Calculated properties

Compound & Symmetry & System & Method & Remark & Result & experimental value \\
\hline
diyttrium trisulfide & Pnma & phosphorus atom occupying a sulfur lattice site (PS), 4c site (0.12, 0.25, 0.94) & DD-RSH-CAM & - & E(+3/+1) - E_VBM 0.70 eV; E_CBM - E(+3/+1) 0.96 eV; E(+1/-1) - E_VBM 1.40 eV; E_CBM - E(+1/-1) 0.26 eV & - \\
Cu₂Mg₂Sr₃As₄ & P-3m1 & magnesium monovacancy (VMg) & r2SCAN with HSE06 band edges & further charges may be stable & E(0/-1) - E_VBM 0.02 eV; E_CBM - E(0/-1) 0.98 eV; E(-1/-2) - E_VBM 0.06 eV; E_CBM - E(-1/-2) 0.94 eV & - \\
CuPt-ordered GaInP₂ & - & silicon atom occupying a gallium lattice site (SiGa) & r2SCAN with HSE06 band edges & - & E(+1/0) - E_VBM 1.47 eV; E_CBM - E(+1/0) 0.01 eV & - \\
PbTiO3 & P21/m & (011) surface, ending in Pb over O, from the bulk band edges & HSE06 & - & IP 6.19 eV & PbTiO3 (P4mm): ionisation energy 6.9 eV (valence band maximum relative to vacuum) \\
(10-11)-oriented PbSb2O6-type calcium metaantimonate surface & - & terminated by O over O and Sb, from the bulk band edges & r2SCAN & - & IP 8.03 eV & - \\
(100)-oriented Sn₄RhCoCa₂ surface & Amm2 & terminated by a half layer of Sn over Sn and CaCo and, on the other side, terminated by a half layer of Sn over CaRh & r2SCAN & - & avg. surface energy γs 0.98 J/m²; half the trace of the mean surface stress tensor (tensile positive) 0.6 N/m & - \\
(001)-oriented Cu₂SrAs₂ surface & I4/mmm & terminated by a half layer of Sr over As & r2SCAN & - & E_surf 0.63 J/m² & - \\
Ni₂CaGe₂ & I4/mmm & neutral calcium monovacancy (VCa), Ca-rich chemical potentials & r2SCAN & - & unrelaxed formation energy E_f 3.59 eV; variation of the total magnetic moment 0.0 μ_B & - \\